Ag$_2$Cu$_2$TiS$_4$ (I-42m, No. 121); r2SCAN; hole mass (harmonic mean over directions): 1.122 m_e
MgYIr4 (F-43m); mBEEF; volume: 16.6 Å³/atom
Hf$_2$CSe (R3m, No. 160); PBEsol (remark: without LO-TO splitting); highest zone-center phonon frequency: 585 cm-1
In2O3 (Pbcn), +1.5% biaxial strain in the (001) plane; PBE0; calculated band gap: 3.06 eV; vs observed: unstrained In2O3 (bixbyite): band gap = 2.9 eV (direct, dipole-forbidden)